When tetragonal barium tungstate in I41/amd is calculated with DFT (r2SCAN), the density ρ is 5.53 g cm⁻³, the formation energy with respect to competing phases is 42 meV/atom and the atomization energy per atom is 6.39 eV atom⁻¹. Experimentally, BaWO4 (tetragonal, I41/a) has a density of 6.4 g/cm³.

We ran DFT (r2SCAN) on Co2ZnGa in I4/mmm and found that its density ρ is 8.93 g cm⁻³, its formation energy with respect to competing phases is 50 meV/atom, its atomization energy per atom is 3.49 eV atom⁻¹ and its DOS at the Fermi level is 0.54 per eV per atom.

We ran r²SCAN+rVV10 on K2MnV2O7 in P-421m and found that its density ρ is 2.90 g cm⁻³, its formation energy with respect to competing phases is 0 meV/atom and its atomization energy per atom is 5.42 eV atom⁻¹.

We ran DFT (r2SCAN) on cubic cesium lithium molybdate and found that its density ρ is 3.34 g cm⁻³, its formation energy with respect to competing phases is 7 meV/atom and its atomization energy per atom is 5.07 eV atom⁻¹.

When ZnIn2SnP4 in P-42m is calculated with DFT (r2SCAN), the density ρ is 4.62 g cm⁻³, the formation energy with respect to competing phases is 9 meV/atom and the atomization energy per atom is 3.20 eV atom⁻¹.

When hexagonal tricopper arsenide in P63/mmc is calculated with DFT (r2SCAN), the density ρ is 8.60 g cm⁻³, the atomization energy per atom is 3.58 eV atom⁻¹ and the DOS at the Fermi level is 0.236 per eV per atom. When Cu3As (hexagonal) is measured, the density is 8 g/cm³.

We ran DFT (r2SCAN) on trigonal Ti6Sb2O in P-3m1 and found that its density ρ is 6.34 g cm⁻³, its formation energy with respect to competing phases is 36 meV/atom and its DOS at the Fermi level is 0.84 per eV per atom.

When orthorhombic titanium cobalt boride (TiCoB) in Cmcm is calculated with DFT-PBEsol, the density ρ is 6.33 g cm⁻³, the formation energy with respect to competing phases is 141 meV/atom and the DOS at the Fermi level is 0.78 per eV per atom.

When tetragonal Co2Zn intermetallic in I4/mmm is calculated with DFT (r2SCAN), the density ρ is 8.66 g cm⁻³, the formation energy with respect to competing phases is 58 meV/atom, the atomization energy per atom is 3.60 eV atom⁻¹ and the DOS at the Fermi level is 0.79 per eV per atom.

We ran DFT (r2SCAN) on monoclinic titanium tungsten phosphide (TiWP4) in Cm and found that its density ρ is 6.55 g cm⁻³, its formation energy with respect to competing phases is 25 meV/atom, its atomization energy per atom is 5.01 eV atom⁻¹ and its DOS at the Fermi level is 0.05 per eV per atom.

When orthorhombic strontium tantalum oxide (SrTa3O8) in Amm2 is calculated with DFT (r2SCAN), the density ρ is 7.91 g cm⁻³, the formation energy with respect to competing phases is 79 meV/atom, the atomization energy per atom is 7.15 eV atom⁻¹ and the DOS at the Fermi level is 0.09 per eV per atom.

When orthorhombic zinc nickel oxide (Zn3NiO4) in Cmc21 is calculated with r²SCAN+U, the density ρ is 5.61 g cm⁻³ and the formation energy with respect to competing phases is 88 meV/atom.

We ran r²SCAN+rVV10 on MgInAlS4 in I-4 and found that its density ρ is 2.95 g cm⁻³, its formation energy with respect to competing phases is 34 meV/atom and its atomization energy per atom is 4.13 eV atom⁻¹.

When tetragonal zirconium nitride (Zr6N5) in I4/mmm is calculated with DFT (r2SCAN), the density ρ is 7.08 g cm⁻³, the formation energy with respect to competing phases is 40 meV/atom, the atomization energy per atom is 7.04 eV atom⁻¹ and the DOS at the Fermi level is 0.60 per eV per atom.

When orthorhombic Lu2SeS2 in Immm is calculated with r²SCAN+rVV10, the density ρ is 6.50 g cm⁻³, the formation energy with respect to competing phases is 4 meV/atom and the atomization energy per atom is 5.86 eV atom⁻¹.

When hexagonal Zr4Mo3Re3Tc2 intermetallic in P-6m2 is calculated with DFT (r2SCAN), the density ρ is 11.05 g cm⁻³, the formation energy with respect to competing phases is 28 meV/atom, the atomization energy per atom is 6.47 eV atom⁻¹ and the DOS at the Fermi level is 0.96 per eV per atom.

We ran r²SCAN+rVV10 on orthorhombic La2O2(O2) in Immm and found that its density ρ is 5.80 g cm⁻³ and its atomization energy per atom is 6.42 eV atom⁻¹.

We ran DFT (r2SCAN) on CaMgAlSiP in P3m1 and found that its density ρ is 2.35 g cm⁻³, its formation energy with respect to competing phases is 23 meV/atom and its atomization energy per atom is 3.82 eV atom⁻¹.

We ran DFT (r2SCAN) on orthorhombic indium sulfide (In4S3) in Pnnm and found that its density ρ is 4.75 g cm⁻³ and its atomization energy per atom is 3.19 eV atom⁻¹.

We ran DFT-PBEsol on WRh2 in Cmcm and found that its density ρ is 15.31 g cm⁻³, its formation energy with respect to competing phases is 48 meV/atom and its DOS at the Fermi level is 0.82 per eV per atom.

We ran DFT (r2SCAN) on rhombohedral Cd3Sn intermetallic in R-3m and found that its density ρ is 8.09 g cm⁻³, its formation energy with respect to competing phases is 93 meV/atom, its atomization energy per atom is 1.52 eV atom⁻¹ and its DOS at the Fermi level is 0.35 per eV per atom.

When hexagonal niobium carbide in P63/mmc is calculated with DFT (r2SCAN), the density ρ is 7.62 g cm⁻³, the formation energy with respect to competing phases is 70 meV/atom, the atomization energy per atom is 7.59 eV atom⁻¹ and the DOS at the Fermi level is 0.35 per eV per atom. In the lab, NbC (B1, Fm-3m) shows a cohesive energy of 8.136 eV per atom. In the lab, NbC (Fm-3m) shows a density of 7.78 g/cm³ (theoretical density).

When CsHgScTe3 in Cmcm is calculated with DFT (r2SCAN), the density ρ is 5.84 g cm⁻³, the formation energy with respect to competing phases is 11 meV/atom and the atomization energy per atom is 3.05 eV atom⁻¹.

We ran r²SCAN+rVV10 on tetragonal LaZnPO in P4/nmm and found that its density ρ is 5.84 g cm⁻³, its formation energy with respect to competing phases is -114 meV/atom and its atomization energy per atom is 5.18 eV atom⁻¹.

When orthorhombic Sr(NH3)2Te in Fddd is calculated with r²SCAN+rVV10, the density ρ is 2.81 g cm⁻³ and the atomization energy per atom is 3.47 eV atom⁻¹.

We ran rev-vdW-DF2 on trigonal Dy2Ge6O2Se7 in P-3m1 and found that its density ρ is 6.30 g cm⁻³ and its formation energy with respect to competing phases is 30 meV/atom.

When orthorhombic TiGe2O6 in Pnnm is calculated with DFT (r2SCAN), the density ρ is 5.49 g cm⁻³, the formation energy with respect to competing phases is 9 meV/atom and the atomization energy per atom is 5.56 eV atom⁻¹.

When orthorhombic yttrium titanium oxide (Y2Ti3O9) in Pnma is calculated with DFT (r2SCAN), the density ρ is 4.71 g cm⁻³, the formation energy with respect to competing phases is 52 meV/atom and the atomization energy per atom is 6.95 eV atom⁻¹.

We ran DFT (r2SCAN) on tetragonal tin monophosphide in I4mm and found that its density ρ is 5.55 g cm⁻³, its formation energy with respect to competing phases is 41 meV/atom, its atomization energy per atom is 3.33 eV atom⁻¹ and its DOS at the Fermi level is 0.24 per eV per atom. When it is measured, the density is 5.68 g/cm³ (GeP type, tetragonal, high-pressure phase quenched to ambient, powder X-ray diffraction).

When WC-type vanadium nitride in P-6m2 is calculated with DFT (r2SCAN), the density ρ is 6.35 g cm⁻³, the formation energy with respect to competing phases is -187 meV/atom, the atomization energy per atom is 6.07 eV atom⁻¹ and the DOS at the Fermi level is 0.10 per eV per atom. Experiment gives VN (cubic, Fm-3m) a cohesive energy of 6.24 eV per atom (atomization enthalpy at 298 K, thermochemical cycle). Experiment gives VN (face-centred cubic, Fm-3m) a density of 6.13 g/cm³.

We ran hybrid DFT (HSE06) on cubic tungsten rhenium silicide (WRe2Si) in Fm-3m and found that its density ρ is 17.14 g cm⁻³ and its formation energy with respect to competing phases is 138 meV/atom.

We ran r²SCAN+U on γ-Ti3O5 in C2/c and found that its density ρ is 4.26 g cm⁻³ and its formation energy with respect to competing phases is 14 meV/atom. Experiment gives Ti3O5 (C2/c) a density of 4.35 g/cm³ (γ, monoclinic, X-ray density).